With r²SCAN+D4, we obtain for LiTaO2 (space group P63/mmc) an energy of formation of -2.63 eV/atom.
Calculations on Tb2Rh4In3 (space group Cmce) with r2SCAN meta-GGA yield an energy of formation of -0.72 eV/atom.
Calculations on SrGa2Sb2 (space group P2/m) with r2SCAN meta-GGA yield an energy of formation of -0.60 eV/atom.
With HSE06 hybrid DFT, we obtain for SrTeO3 (space group P21/c) an energy of formation of -1.95 eV/atom.
Calculations on Sb4AsSe7 (space group P-3m1) with rev-vdW-DF2 yield an energy of formation of -0.18 eV/atom.
With r²SCAN+rVV10, we obtain for ordered Mg0.5Hg0.5Se (space group I-42d) an energy of formation of -0.83 eV/atom.
Calculations on MgNiGe (space group Pnma) with r2SCAN meta-GGA yield an energy of formation of -0.36 eV/atom.
Calculations on InSn2Te3 (space group P-3m1) with r²SCAN+rVV10 yield an energy of formation of -0.31 eV/atom.